Calculated properties

- MnCsO₆At (P312, No. 149), neutral interstitial Li (Liᵢ), 27-atom host supercell: DFT-PBEsol net spin moment of the cell 7.999 μB, largest spin moment on one atom 2.415 μB
- Cu₄NiIr (P4/mmm, No. 123): HSE03 density of states within about 0.2 eV of the Fermi level 0.564 states/eV per atom
- HgHI (P1, No. 1): GLLB-SC mean electron effective mass 0.44 m_e
- cesium hexafluorotitanate (Fm3̄m, No. 225), substitutional Sb on the Ti site (SbTi), sublattice concentration 1/4: DFT-HSE06 computed widest gap near the Fermi level 4.710 eV, computed gap between filled and empty levels 1.720 eV, net spin moment of the cell 1 μB, largest spin moment on one atom 0.379 μB
- Ti₃Ca₂O₈ (C2/m, No. 12), (110) surface plane, 15.7 Å thick: vdW-DF-C09 ionization energy 6.0 eV
- Nb₄Ti (C2/m, No. 12), (100) surface plane, 13.4 Å thick: DFT-r2SCAN surface energy 2.5 J/m2
- Al₃NiTa₂ (P6₃/mmc, No. 194), (101̄0) surface plane, 4.4 Å thick: PET-OMat-S (machine-learned potential) surface energy 2.0 J/m2
- In3Ga9Al12GeAs23 (Cm): DFT-r2SCAN lattice constant a 7.003 Å, lattice constant b 12.13 Å, lattice constant c 26.67 Å